First-principles data

| Compound | Symmetry | Functional | Saturation magnetization [T] | Spin polarization P at the Fermi energy [%] | measured |
|---|---|---|---|---|---|
| FeCo | Amm2 | r2SCAN meta-GGA | 2.40 | -51 | FeCo (phase not stated): saturation magnetisation = 2.45 T (Permendur, nominal 50% Co) |
| LiPb2MnO6 | R3, #146 | r2SCAN meta-GGA | 0.21 | -37 | - |
| BaNiAs | P6_3/mmc, #194 | r2SCAN meta-GGA | 0.031 | -40 | - |
| Ag3MoCl8 | C222, #21 | r²SCAN+U+rVV10 | 0.069 | 41 | - |